According to r2SCAN+rVV10, one Ne atom in amorphous InGaZnO4 (at one cell's bottleneck, in a ring of 1 Ga, 1 In, 2 Zn and 4 O atoms, centred 1.48 Å from the nearest atom of the undisturbed glass, closest contact Ne to O 2.21 Å, at the transition state) (remark: a learned potential made the glass; bonds of the glass change) has a highest harmonic frequency of the guest (host atoms fixed) of 410 cm-1 and a harmonic wavenumber ν̃ of the 2nd highest guest mode in a rigid glass matrix of 230 cm-1. At the r2SCAN+rVV10 level, one NH3 molecule in amorphous hydrogenated silicon-rich nitride (SiN:H) with 13 atomic percent hydrogen (simulation cell Si$_{52}$N$_{56}$H$_{16}$) (in one cell's bottleneck (nearest atom of the empty glass 1.57 Å from its center), at the TS, where the tightest contact is H···H at 1.31 Å) (remark: the glass is a bond-switching model; bonds of the glass change; for the intact gas, which may also react with the glass; the gas only turns or shifts at the saddle; a lower path may be missing) shows a highest harmonic frequency of the guest (host atoms fixed) of 3430 cm-1, a harmonic wavenumber ν̃ of the 2nd highest guest mode in a rigid glass matrix of 3300 cm-1, a 3rd highest harmonic frequency of the guest (host atoms fixed) of 3010 cm-1, a 4th highest guest harmonic frequency in the frozen-host approximation of 1590 cm-1, a 5th highest guest harmonic frequency in the frozen-host approximation of 1390 cm-1 and a 6th highest guest harmonic frequency in the frozen-host approximation of 1380 cm-1. According to r2SCAN+rVV10, one He atom in non-crystalline SnO$_{2}$ (most stable site in a single supercell, center 2.41 Å from the nearest unperturbed host atom, shortest guest–host distance d(He–O) = 2.47 Å, static) (remark: a learned potential made the glass) has a highest harmonic frequency of the guest (host atoms fixed) of 360 cm-1, a harmonic wavenumber ν̃ of the 2nd highest guest mode in a rigid glass matrix of 240 cm-1 and a 3rd highest harmonic frequency of the guest (host atoms fixed) of 160 cm-1. According to r2SCAN+rVV10, one triplet O2 molecule in non-crystalline Zr$_{2}$Al$_{2}$O$_{7}$ (at one cell's bottleneck, in a ring of 3 Al, 3 Zr and 6 O atoms, centred 0.66 Å from the nearest atom of the undisturbed glass, closest contact O to Zr 2.18 Å, at the transition state) (remark: a learned potential made the glass; bonds of the glass change; the search can miss sites where the gas takes an electron or reacts; for the intact gas, which may also react with the glass) has a highest harmonic frequency of the guest (host atoms fixed) of 1270 cm-1, a harmonic wavenumber ν̃ of the 2nd highest guest mode in a rigid glass matrix of 500 cm-1, a 3rd highest harmonic frequency of the guest (host atoms fixed) of 270 cm-1, a 4th highest guest harmonic frequency in the frozen-host approximation of 180 cm-1 and a 5th highest guest harmonic frequency in the frozen-host approximation of 160 cm-1. At the r2SCAN+rVV10 level, one Ar atom in amorphous GeSe (at one cell's lowest site, centred 3.42 Å from the nearest atom of the undisturbed glass, closest contact Ar to Se 3.55 Å, at rest) (remark: a learned potential made the glass) shows a highest harmonic frequency of the guest (host atoms fixed) of 80 cm-1, a harmonic wavenumber ν̃ of the 2nd highest guest mode in a rigid glass matrix of 70 cm-1 and a 3rd highest harmonic frequency of the guest (host atoms fixed) of 60 cm-1. At the r2SCAN+rVV10 level, one Kr atom in amorphous MgSiO3 (at one cell's bottleneck, in a ring of 2 Mg, 3 Si and 5 O atoms, centred 1.69 Å from the nearest atom of the undisturbed glass, closest contact Kr to O 2.57 Å, at the transition state) (remark: a learned potential made the glass; bonds of the glass change; counted from a lower form of the glass) shows a highest harmonic frequency of the guest (host atoms fixed) of 230 cm-1 and a harmonic wavenumber ν̃ of the 2nd highest guest mode in a rigid glass matrix of 180 cm-1. According to r2SCAN+rVV10, one He atom in amorphous SiOₓ with x = 1.5 (modelled as Si44O66) (at one cell's lowest site, centred 3.01 Å from the nearest atom of the undisturbed glass, closest contact He to O 3.02 Å, at rest) (remark: the glass is a bond-switching model) has a highest harmonic frequency of the guest (host atoms fixed) of 110 cm-1. According to r2SCAN+rVV10, one HCl molecule in non-crystalline TiSi$_{2}$O$_{6}$ (at one cell's bottleneck, in a ring of 3 Ti, 4 Si and 7 O atoms, centred 2.14 Å from the nearest atom of the undisturbed glass, closest contact H to O 1.67 Å, at the transition state) (remark: a learned potential made the glass; for the intact gas, which may also react with the glass) has a highest harmonic frequency of the guest (host atoms fixed) of 2470 cm-1, a harmonic wavenumber ν̃ of the 2nd highest guest mode in a rigid glass matrix of 740 cm-1, a 3rd highest harmonic frequency of the guest (host atoms fixed) of 530 cm-1, a 4th highest guest harmonic frequency in the frozen-host approximation of 240 cm-1 and a 5th highest guest harmonic frequency in the frozen-host approximation of 200 cm-1.